{"compound": "Cu3AgCo", "space_group": "No. 160", "system": "(0001) in-plane biaxial strain of -1%", "method": "vdW-DF-C09", "density of states within about 0.2 eV of the Fermi level [states/eV per atom]": 0.589, "spin polarisation near the Fermi level [%]": -48.11, "largest spin moment on one atom [μB]": 1.538}